amorphous In-Ga-Zn oxide (In:Ga:Zn = 4:2:3), O atom (bonded to 1 In, 1 Ga and 2 Zn at 1.84 to 2.21 Å), defect-free, quenched sample 1 | r2SCAN (remark: such values missed their lab check; a learned potential made the glass) | ¹⁷O C_Q: -2.00 MHz | η (EFG): 0.73
amorphous InGaZnO4, O atom (bonded to 2 In, 1 Ga and 1 Zn; 2.45 Å from the defect) at an O vacancy holding one H (charge -1; as H on metal; the missing O was bonded to 3 In; nearest metals In at 1.9 Å, In at 2.0 Å, In at 2.2 Å, Zn at 3.0 Å and In at 3.1 Å) | LAK on r²SCAN geometries (remark: such values missed their lab check; a learned potential made the glass; it may ionize in a larger cell; metals trap two of the electrons, and in HSE06 such forms are almost never as stable as charge +1) | ¹⁷O C_Q: 1.51 MHz
amorphous In-Ga-Zn-O (In:Ga:Zn = 2:1:1), O atom (bonded to 3 In and 1 Zn at 1.89 to 2.19 Å), non-defective cell, melt-quench realization 7 | LAK on r²SCAN geometries (remark: such values missed their lab check; a learned potential made the glass) | ¹⁷O C_Q: 1.47 MHz
In-Zn-O in the amorphous phase (In:Zn at. ratio 1:1), O atom (bonded to 2 In and 2 Zn at 1.95 to 2.19 Å), non-defective cell, melt-quench realization 4 | HSE06 on r²SCAN geometries (remark: such values missed their lab check; a learned potential made the glass) | ¹⁷O C_Q: -2.89 MHz
amorphous In-Ga-Zn oxide (In:Ga:Zn = 3:1:2), O atom (bonded to 1 In and 3 Zn; 3.07 Å from the defect) at interstitial H (charge -1; as H on metal; nearest metals Zn at 1.6 Å, Zn at 1.7 Å, Ga at 3.1 Å, In at 3.3 Å and In at 3.3 Å) | r2SCAN (remark: such values missed their lab check; a learned potential made the glass; usually not the lowest form at this charge) | ¹⁷O C_Q: -2.09 MHz | η (EFG): 0.37
amorphous In-Ga-Zn-O (In:Ga:Zn = 4:1:1), O atom (bonded to 3 In and 1 Zn at 2.10 to 2.15 Å), non-defective cell, melt-quench realization 1 | LAK on r²SCAN geometries (remark: such values missed their lab check; a learned potential made the glass) | ¹⁷O C_Q: 2.19 MHz
Ga₂O₃ in the amorphous state, O atom (neighbours Ga at 1.88 Å (which has 4 O), Ga at 1.89 Å (4 O), Ga at 1.95 Å (5 O); 1.97 Å from the defect) at an O vacancy (charge +2; the missing O was bonded to 2 Ga; nearest metals Ga at 2.4 Å, Ga at 2.7 Å, Ga at 3.0 Å, Ga at 3.3 Å and Ga at 3.5 Å) | LAK on r²SCAN geometries (remark: such values missed their lab check; a learned potential made the glass) | ¹⁷O C_Q: 5.98 MHz | η (EFG): 0.41
In-Ga-O in the amorphous phase (In:Ga at. ratio 1:5), O atom (bonded to 3 Ga; 3.16 Å from the defect) at an O vacancy (charge 0; the missing O was bonded to 1 In and 3 Ga; nearest metals Ga at 1.3 Å, In at 2.2 Å, Ga at 2.4 Å, Ga at 3.0 Å and In at 3.5 Å) | LAK on r²SCAN geometries (remark: such values missed their lab check; a learned potential made the glass) | ¹⁷O C_Q: 6.40 MHz
amorphous In-Ga-Zn oxide (In:Ga:Zn = 1:4:1), O atom (bonded to 3 Ga at 1.83 to 1.97 Å), defect-free, quenched sample 2 | r²SCAN with semicore states (remark: such values missed their lab check; a learned potential made the glass) | ¹⁷O C_Q: -4.75 MHz
In-Ga-O in the amorphous phase (In:Ga at. ratio 1:2), O atom (bonded to 2 In and 1 Ga; 3.87 Å from the defect) at an O vacancy holding one H (charge -1; as H on metal; the missing O was bonded to 2 In and 2 Ga; nearest metals Ga at 1.9 Å, Ga at 2.4 Å, In at 2.5 Å, In at 2.6 Å and In at 2.7 Å) | r2SCAN (remark: such values missed their lab check; a learned potential made the glass; metals trap two of the electrons, and in HSE06 such forms are almost never as stable as charge +1) | ¹⁷O C_Q: 5.79 MHz | η (EFG): 0.55
amorphous In-Ga-Zn-O (In:Ga:Zn = 3:1:1), O atom (bonded to 4 In at 2.14 to 2.35 Å), non-defective cell, melt-quench realization 3 | HSE06 on r²SCAN geometries (remark: such values missed their lab check; a learned potential made the glass; the sign means little, as η is near 1) | ¹⁷O C_Q: -2.95 MHz
amorphous In-Ga-Zn oxide (In:Ga:Zn = 2:1:3), O atom (bonded to 2 In, 1 Ga and 1 Zn at 1.87 to 2.22 Å), defect-free, quenched sample 1 | HSE06 on r²SCAN geometries (remark: such values missed their lab check; a learned potential made the glass) | ¹⁷O C_Q: -2.82 MHz